Calculated properties

[r²SCAN] tetragonal NbO6Pb2Ti (P4/mmm), ε_biax = -1% in the (001) plane: atomic volume = 12.6 Å3/atom
[PBE0] Na2Ni3Se4 (Fmmm): computed VBM–CBM gap = 1.77 eV
[BLYP] cubic OsV (Pm-3m): formation enthalpy = -0.27 eV per atom
[GGA-PBEsol] rhombohedral ordered Ga0.75Al0.25P0.25As0.75 (R3m), +2.4% (11-20) biaxial strain, out-of-plane dimension fixed: lowest optical-branch frequency at the BZ center (negative for an imaginary mode) = 50.53 1/cm
[OFR2] tetragonal IrNiP2Sr (I-4m2), cell parameters taken from CaIrNiP2: density of electronic states g(E) within roughly 0.2 eV on either side of the Fermi level = 0.665 states/eV per atom
[GGA-PBEsol] tetragonal Al4Co2Fe (I4/mmm): C13 = 105.6 GPa, C33 = 251.5 GPa, C44 = 116.5 GPa, highest spin moment of any atom = 0.095 μB, Voigt-Reuss-Hill Poisson ratio ν_VRH = 0.236, longitudinal sound velocity vl (polycrystalline) = 7.544 km s⁻¹
[GGA-PBEsol] monoclinic ordered WVSi1.5Ge0.5 (Pm), cell parameters taken from W2Ti2Si3Ge: resistivity ρ at 300 K = 27.7 uOhm cm
[GGA-PBEsol] hexagonal ordered RbCuSe0.5Te0.5 (P-6m2): B0 = 35 GPa
[GGA-PBEsol] monoclinic Ba2Cu3O6Sr (C2/m), ε_biax = +2.4% in the (100) plane (remark: without LO-TO splitting): top zone-centre optical mode = 415 1/cm
[HISS] tetragonal AsBaPt2 (I-42d), ε = -3% along [110], all other strain components zero (remark: doubtful): energy relative to the unstrained structure = 6.639 meV/atom
[HSE] NiAs-type CrSe (remark: not the ground state): lowest optical-branch frequency at the BZ center (negative for an imaginary mode) = -395.8 1/cm
[B3PW91] trigonal Al2O6W (P-31m), under 7.5 GPa pressure: computed Eg^dir = 4.668 eV
[HLE16] rhombohedral I6Rb3Y (R-3): direction-averaged optical dielectric constant = 2.525, direction-averaged n(0) = 1.589, ne − no = 0.022
[GGA-PBEsol] Pt3Au6Zn2Hg (Cmm2): atomic volume = 16.2 Å3/atom
[GGA-PBEsol] rhombohedral As2Li4Sr (R-3m): formation enthalpy = -0.87 eV per atom
[PET-OMat-S (machine-learned potential)] rhombohedral N6Nb4VZr (R3): C44 = 141.8 GPa, Voigt-Reuss-Hill Poisson ratio ν_VRH = 0.280, longitudinal sound velocity vl (polycrystalline) = 8.076 km s⁻¹, polycrystalline shear wave velocity = 4.466 km s⁻¹, θD from the mean sound velocity = 671.0 K
[r²SCAN] cubic HgLaYZn (F-43m): ρ = 7.761 g cm⁻³, mean nearest-neighbour distance = 3.249 angstrom, length of lattice vector a = 7.504 angstrom, average distance from the Hg site to its 8 nearest neighbors = 3.249 angstrom
[OFR2] monoclinic CaI4Tl2 (C2/m), under 2 GPa pressure: atomic volume = 35.3 Å3/atom
[HSE] rhombohedral ordered Hg0.75Zn0.25S0.75Te0.25 (R3m): ρ = 6.975 g cm⁻³, mean nearest-neighbour distance = 2.468 angstrom, length of lattice vector a = 8.380 angstrom, c = 10.46 angstrom, average distance from the Hg site to its 4 nearest neighbors = 2.639 angstrom
[r2SCAN+D3(BJ)-ATM] tetragonal Ge2LaO8Ta (I-4): reciprocal of the direction-averaged inverse hole effective mass = 1.386 m0
[HSEsol] rhombohedral AgAl4 (R-3m), uniaxially strained by -1% along [11-20]: computed VBM–CBM gap = 0.00 eV
[SevenNet-l3i5 (machine-learned potential)] trigonal CaMn2P2 (P-3m1), uniaxially strained by +1.5% along [0001]: energy relative to the unstrained structure = 1.091 meV/atom, uniaxial stress (tension positive) = 1.352 GPa
[SOGGA] CsNa4H5 (C2/m): computed VBM–CBM gap = 2.40 eV
[r²SCAN] PdCu5 (P-62m), on the lattice of PdZn5: resistivity ρ at 300 K = 5.1 uOhm cm
[GGA-PBEsol] tetragonal AlCu2Ir (P4mm): resistivity ρ at 300 K = 9.0 uOhm cm
[GGA-PBEsol] tetragonal GaIn2P3 (I-4m2), under 1 GPa pressure (remark: without LO-TO splitting): top zone-centre optical mode = 347 1/cm
[HSE] monoclinic ordered AgInTe0.5Se1.5 (C2): atomic volume = 29.7 Å3/atom
[GGA-PBEsol] InGaNSb (Pmn21): formation enthalpy = -0.09 eV per atom
[MACE-MPA-0 (machine-learned potential)] orthorhombic NbVW2 (Cmmm) (remark: without LO-TO splitting): top zone-centre optical mode = 237 1/cm
[TM] tetragonal Mo2PtTi3 (P4/mmm): atomic volume = 15.6 Å3/atom
[HSE06+BSE] hexagonal CMgN2 (P63/mmc), uniaxially strained by -1.2% along [1-100]: binding energy Eb of the lowest-energy direct exciton = 1.228 eV, refractive index at λ = 589 nm from the Bethe–Salpeter equation = 1.931
[HSE] Pb2Sn2HgS5 (Cm), +1.5% biaxial strain in the (010) plane, other dimensions held: mean nearest-neighbour distance = 2.650 angstrom, min. S–1NN distance = 2.364 angstrom, d_max from S to its first coordination shell = 3.281 angstrom